r2SCAN meta-GGA run on Ce₃Rh₃Si₂ (space group Pnma) finished: formation enthalpy = -0.96 eV/atom
r2SCAN meta-GGA run on Zr₂Pt₃Al₅ (space group Cmc2₁) finished: average Bader volume per Zr atom = 14.6 Å³, average Bader volume per Pt atom = 33.3 Å³, average Bader volume per Al atom = 8.0 Å³
r2SCAN meta-GGA run on Y₃Ir₂ (space group R-3) finished: occupation n_4d per Y atom = 2.0, Y 4d-band center vs. E_F (occupied states) = -2.53 eV, occupation n_5d per Ir atom = 8.2, Ir 5d-band center vs. E_F (occupied states) = -2.57 eV
r2SCAN meta-GGA run on Ba₃Sr(C₂O₄)₄ (space group P1) finished: occupation n_5p per Ba atom = 6.0, occupied Ba 5p band centre relative to the VBM = -10.41 eV, occupation n_2p per C atom = 1.8, occupied C 2p band centre relative to the VBM = -6.17 eV, occupation n_2p per O atom = 4.8, occupied O 2p band centre relative to the VBM = -3.03 eV